Task: estimate the PET-OMat-S (machine-learned potential) result for WNbO4 in P-421m (remark: doubtful: it relaxed to a cell whose proportions differ from the given one's by over 8%).
Answer: atomic volume 12.6 Å3/atom